Simulation summary

Li5PS4Cl2 [Amm2], +1% biaxial strain in the (001) plane, other dimensions held by PBEsol => electron band mass 1.25 mₑ
Y6ScInN8 [C2/m] by PBE => electron band mass 0.26 mₑ